Computed values

monoclinic zirconia, complex of a Sc dopant on a Zr site and a Nb dopant on a Zr site, charge +1, spin 1/2, about C1 symmetry, nucleus: Nb with 7 O at 1.87 to 2.32 Å, part of the defect, 4.27 Å from the atom with the most spin; PBEsol on HSE06 geometries (remark: a lower, rearranged state exists); integrated spin magnetization in the atom's Voronoi volume: -0.001 electrons